Calculated properties

compound	system	theory	remark	²⁵Mg Fermi contact term a_iso [MHz]	anisotropic ²⁵Mg hyperfine coupling constant b (A∥ = a + 2b) [MHz]
MgO	N–vacancy complex (N_O–Vac_Mg), charge -1, spin 1, about C2v symmetry, nucleus: Mg with 5 O at 2.01 to 2.09 Å and 1 N at 2.24 Å, 2.24 Å from the atom with the most spin	DD-PBE0 on HSE06 geometries	the isotropic part lacks core polarization	-0.58	-0.93